Calculated properties

NbS3-I, vacancy on the S sublattice (V_S), site 2i at 0.38 0.38 0.19 by r2SCAN+rVV10 with HSE06 band edges → N_unpaired (q = +2) 0.00, N_unpaired (q = +1) 1, N_unpaired (q = 0) 0.00
CsCdP3O9 [Pnma, no. 62], C substituting for O (C_O), site 4c at 0.29 0.25 0.32 by r2SCAN with HSE06 band edges → N_unpaired (q = +2) 0.00, N_unpaired (q = 0) 0.00, N_unpaired (q = -1) 1, N_unpaired (q = -2) 0.00
KZr(HPO4)(PO4) [P2/c], H vacancy by r2SCAN with HSE06 band edges → N_unpaired (q = +1) 0.00, N_unpaired (q = 0) 1, N_unpaired (q = -1) 0.00
Ca2MgWO6 [P21/c], Al on Mg's site by r2SCAN with HSE06 band edges (remark: further charges may be stable) → N_unpaired (q = +1) 0.00, N_unpaired (q = 0) 1
diamond cubic Si, P interstitial defect (P_i) by r2SCAN with HSE06 band edges → N_unpaired (q = +1) 0.00, N_unpaired (q = 0) 1, N_unpaired (q = -1) 0.00
KScO2 [R-3m, no. 166], Zr substituting for Sc (Zr_Sc) by r2SCAN with HSE06 band edges (remark: further charges may be stable) → N_unpaired (q = +1) 0.00, N_unpaired (q = 0) 1
ZnRhF5 [C2/c, no. 15], In substituting for Zn (In_Zn) by r2SCAN with HSE06 band edges (remark: further charges may be stable) → N_unpaired (q = +1) 0.00, N_unpaired (q = 0) 1
β-Ca3Al2N4, C substituting for N (C_N), site 8f at 0.12 0.32 0.02 by r2SCAN with HSE06 band edges → N_unpaired (q = +1) 2, N_unpaired (q = 0) 1, N_unpaired (q = -1) 0.00
Cu2Al2TeS3 [C2], Cu on Al's site by r2SCAN with HSE06 band edges (remark: further charges may be stable) → N_unpaired (q = 0) 2, N_unpaired (q = -1) 1, N_unpaired (q = -2) 0.00
TiSn7O16 [Immm, no. 71], Nb substituting for Ti (Nb_Ti) by r2SCAN with HSE06 band edges (remark: further charges may be stable) → N_unpaired (q = +1) 0.00, N_unpaired (q = 0) 1
ordered LiTa0.75Nb0.25O3 [R3, no. 146], vacancy on the Ta sublattice (V_Ta), site 3a at 0 0 0.39 by r2SCAN with HSE06 band edges → N_unpaired (q = +3) 2, N_unpaired (q = +2) 1, N_unpaired (q = +1) 0.00, N_unpaired (q = 0) 1, N_unpaired (q = -5) 0.00
laurite (RuS2), F substituting for S (F_S) by r2SCAN with HSE06 band edges → N_unpaired (q = +1) 0.00, N_unpaired (q = 0) 1
BeSiP2 [I-42d, no. 122], vacancy on the Si sublattice (V_Si) by r2SCAN with HSE06 band edges (remark: further charges may be stable) → N_unpaired (q = +2) 0.00, N_unpaired (q = +1) 1, N_unpaired (q = 0) 0.00
HfMo2O8 [P-31c], interstitial H by r2SCAN+rVV10 with HSE06 band edges → N_unpaired (q = +1) 0.00, N_unpaired (q = 0) 1
Mg2HfO4 [C2/m, no. 12], Al substituting for Hf (Al_Hf) by r2SCAN with HSE06 band edges (remark: further charges may be stable) → N_unpaired (q = 0) 1, N_unpaired (q = -1) 0.00
InAsSe3 [C2/m, no. 12], N substituting for Se (N_Se), site 4i at 0.43 0 0.81 by r2SCAN+rVV10 with HSE06 band edges (remark: further charges may be stable) → N_unpaired (q = +2) 1, N_unpaired (q = 0) 1, N_unpaired (q = -1) 0.00